When Sr$_2$Ca$_2$Mg$_2$AsP$_3$ (Cm) is calculated with DFT-LDA, the calculated bandgap energy is 0.97 eV.
We ran r2SCAN+D3(BJ) on TiAs$_2$O$_6$F$_2$ (P-3) and found that its lowest optical-branch frequency at the BZ center (negative for an imaginary mode) is 97.32 1/cm.
When lead magnesium platinum telluride (Pb$_3$MgPtTe$_5$) (R3m) is calculated with PET-OMat-S (machine-learned potential) (remark: without LO-TO splitting), the top zone-centre optical mode is 197 1/cm.
We ran r²SCAN on palladium platinum antimonide (PdPt$_2$Sb$_2$) (R-3m) and found that its formation energy per atom is -0.42 eV atom⁻¹.
We ran r²SCAN on potassium thallium tantalum selenide (K$_2$TlTaSe$_4$) (I-42m) (-3.6% biaxial strain in (001), no Poisson relaxation) and found that its calculated E$_g$^dir is 2.310 eV.
When strontium zinc oxide (Sr$_3$Zn$_2$O$_5$) (Immm) is calculated with HSE (remark: doubtful), the directionally averaged hole effective mass (harmonic mean) is 1.774 m_0.
When the Y-Pd-Ag compound Y$_2$PdAg (P4/mmm) is calculated with GGA-PBEsol, the atomic volume is 21.9 Å³ per atom.
We ran PET-OMAD-S (machine-learned potential) on rubidium scandium selenide (RbScSe$_2$) (P-3m1) and found that its lowest optical-branch frequency at the BZ center (negative for an imaginary mode) is 65.79 1/cm.